First-principles data

| compound | symmetry | system | measured | method | remark | result |
|---|---|---|---|---|---|---|
| MnFeIrAl | R3m | - | - | r²SCAN | - | density of states within about 0.4 eV of the Fermi energy 0.612 states/eV per atom; largest atomic spin magnetic moment 3.662 μ_B |
| Mg3Al2Pb10S15 | Cm | far pair | - | rev-vdW-DF2 | doubtful: it includes the strain energy of another functional's geometry | pair interaction energy E_int (negative values indicate attraction) -0.050 eV |
| Cs4AgI3 | Cmmm | - | - | DD-RSH-CAM | - | calculated maximum bandgap in the neighbourhood of the Fermi energy 3.601 eV; calculated E_LUMO − E_HOMO 3.601 eV |
| silica (SiO2) | I-42d | Pb_Si center, 1 in 16 | undoped SiO2 (amorphous, fused silica): band gap 9.0 eV (298 K) | r²SCAN+rVV10 | - | calculated maximum bandgap in the neighbourhood of the Fermi energy 3.464 eV; calculated E_LUMO − E_HOMO 3.464 eV |
| Ti4N | Cmmm | - | - | optB86b-vdW | doubtful: it includes the strain energy of another functional's geometry | E_form -0.84 eV atom⁻¹ |
| TiIr2In | P4/mmm | (110) surface, 6.3 Å film | - | HSE | doubtful: it includes the strain energy of another functional's geometry | surface energy γ 2.13 J m-2 |
| CoIn8(10-10) surface | P-62m | 6.7 Å film | - | HISS | doubtful: it includes the strain energy of another functional's geometry | surface energy γ 0.55 J m-2 |
| NaCdSbS3 | C2/c | - | - | PBEsol+D3(BJ) | - | calculated energy gap 1.67 eV |
| CaCoF4(001) surface | I4_1/a | 5.5 Å film | - | LDA | - | EA 4.96 eV |
| SrAgAl2Si | Imm2 | - | - | PET-MAD-S 1.6 (machine-learned potential) | - | lowest zone-center optical phonon frequency (negative if imaginary) 68.57 cm^-1 |
| Rb2OsF6 | Fm-3m | neutral V_Os center, 36-atom cell | - | GGA-PBEsol | - | density of states within about 0.4 eV of the Fermi energy 0.664 states/eV per atom; electron spin polarization in an energy window around E_F 64.92 %; net magnetic moment of the simulation cell (spin only) 8 μ_B; largest atomic spin magnetic moment 1.565 μ_B |
| Mg3InO | Pm-3m | - | - | HSE | - | calculated energy gap 0.00 eV |
| Ni5InTe | P4/mmm | neutral In vacancy, 28-atom cell | - | r²SCAN | - | mean outward NN displacement Δr around the defect -0.122 Å; largest displacement of a host atom 0.142 Å |
| TaAuAl(100) surface | P4/nmm | 8.5 Å film | - | LDA | doubtful: it includes the strain energy of another functional's geometry | surface energy γ 2.10 J m-2 |
| LaZn5Ga7 | C2 | neutral Ga vacancy (next to 5 Ga, 2 La and 5 Zn), 26-atom cell, from the pure elements | - | MACE-MPA-0 (machine-learned potential) | - | defect formation enthalpy ΔH_f 0.10 eV |
| In3GaAl3N7 | R3m | - | - | DSH | - | calculated maximum bandgap in the neighbourhood of the Fermi energy 1.902 eV; calculated E_LUMO − E_HOMO 1.902 eV |
| Ga2GeO5 | Pnnm | Nb_Ge center, 1 in 4 | - | PBEsol+DMFT | - | max. long-lived d moment (PM state) 0.893 μ_B; maximum equal-time d-shell moment 1.494 μ_B |
| ordered Cd0.8Zn0.2Se0.1S0.7Te0.2 | C2 | - | - | r²SCAN | - | hole effective mass (harmonic mean over directions) 0.612 m₀; mixing enthalpy with respect to Imm2 Cd4ZnS4Te and Imm2 Cd4ZnSe4Te 1.057 meV atom⁻¹ |
| LaNiCuSi2 | I-4m2 | (100) surface, 6.1 Å film | - | HISS | - | density of states within about 0.2 eV of the Fermi energy 0.452 states/eV per atom |
| Na2AgAuPb2Se4 | P-1 | - | - | WC | - | calculated energy gap 0.79 eV |
| KSnFBr2 | P2_1/m | - | - | HSE06+D3 | - | calculated energy gap 3.69 eV |
| Co2HfSi2 | I4/mmm | Bi_Hf center, 1 in 5 | - | HSE | doubtful: it includes the strain energy of another functional's geometry | substitutional energy 4.84 eV |
| Mo6PtNi | P4/mmm | neutral V_Ni center, 32-atom cell | - | HSE | - | density of states within about 0.4 eV of the Fermi energy 0.697 states/eV per atom |
| Cr3Si-type Ti3Pt | - | Ir_Pt center, 25% Ir | - | optB88-vdW | - | density of states within about 0.4 eV of the Fermi energy 1.294 states/eV per atom |
| Sr3SSe2(11-20) surface | P-3m1 | 6.5 Å film | - | HISS | - | calculated minimum vertical band gap 2.303 eV |
| CuCo2Sn2 | Pmma | Al_Sn center (6-fold site), 25% Al | - | PBEsol+DMFT | - | max. long-lived d moment (PM state) 0.269 μ_B; maximum equal-time d-shell moment 1.381 μ_B |
| bridgmanite (magnesium metasilicate) | - | Bi_Mg center, 1 in 8 | - | mBJ | - | net magnetic moment of the simulation cell (spin only) 1 μ_B; largest atomic spin magnetic moment 0.535 μ_B |
| ordered TiIn0.8Ga0.2 | P4/mmm | - | - | SevenNet-0 (machine-learned potential) | - | G_H 20.05 GPa; Young's modulus (Voigt–Reuss–Hill average) 56.46 GPa; elastic constant C11 108.0 GPa; elastic constant C12 97.14 GPa; elastic constant C13 91.94 GPa; elastic constant C33 148.8 GPa |
| ZrWN2 | P-6 | - | - | HSE03 | - | density of states within about 0.4 eV of the Fermi energy 0.130 states/eV per atom |
| ZnInNO | Pca2_1 | - | - | r²SCAN | - | volume per atom 13.7 A^3/atom |
| KIrS2 | R3m | - | - | HSE | - | calculated minimum vertical band gap 2.418 eV |
| CdSe | R3m | neutral Se vacancy (site 3 of 3), 42-atom cell, Cd-rich | - | r²SCAN+rVV10+SOC | doubtful: it includes the strain energy of another functional's geometry | defect formation enthalpy ΔH_f 1.92 eV |